With r²SCAN-D4/SMD//B3LYP-D4 with no outer waters and a literature proton hydration energy, we obtain for the [WOF4(H2O)]⁻/[WF4(OH)2]²⁻ redox couple in water (remark: the same calculation in ωB97M-V/SMD missed its lab check; the method's mean absolute error on like measurements is 0.26 V) a standard potential E° vs. SHE of -1.61 V.
Calculations on the reduction [TiF2(OH)3(H2O)]⁻ + e⁻ → [TiF2(OH)3(H2O)]²⁻ in water with PBE0-D3(BJ)/SMD//B3LYP-D4 with 12 explicit outer waters (remark: the method's mean absolute error on like measurements is 0.19 V) yield a standard potential E° vs. SHE of -0.90 V.